Simulation summary

[DFT (PBEsol)] CaNiSi3 (space group I4mm): 300 K nanowire resistivity for a square cross section 8 nm on a side = 26.7 μΩ cm
[r2SCAN+D4] hydrogen chloride (space group R-3c, no. 167): formation energy per atom = -0.60 eV per atom
[DFT (r2SCAN)] Li6Cu8Zn15 (space group R-3m, no. 166): hyperbolic bandwidth = 0.00 eV, C*_ab = 22, CIE 1976 lightness (L*) = 87, a* (+ red, − green) = 4, b* color value (+ yellow, − blue) = 22, smallest principal value of ħω_p = 6.89 eV
[r2SCAN+rVV10] CsRb2I6Br (space group C2/m): formation energy per atom = -1.08 eV per atom
[r2SCAN+rVV10] Ba2BiI (space group R-3m, no. 166): atomic volume = 46.2 Å^3/atom
[r2SCAN+rVV10] TlScS2 (space group P6_3/mmc, no. 194): static ε_r = 25.7
[hybrid DFT (HSE06)] Rb2SrZnBi2 (space group I-4m2, no. 119): calculated bandgap energy = 0.37 eV
[r2SCAN+rVV10] CaLaN2H (space group R3m, no. 160): static ε_r = 36.6